DFT (r2SCAN) run on B1 magnesium oxide, B_Mg–V_O center, Cs-symmetric defect, net charge +3 finished: average distance between the defect B atom and 3 neighboring O atoms = 1.405 Å, total magnetic moment (spin contribution) = 0 μ_B
HSE06 at r2SCAN's lattice run on α-quartz SiO2 (P3221), B on Si's site next to Mg on Si's site, charge 0, C1 symmetry finished: average distance between the defect B atom and 3 neighboring O atoms = 1.361 Å, oxygen–oxygen bond distance in the defect centre = 1.316 Å
RPBE at r2SCAN's lattice run on monoclinic hafnium oxide, B_Hf defect, q = -1, point group C1 finished: average distance between the defect B atom and 3 neighboring O atoms = 1.387 Å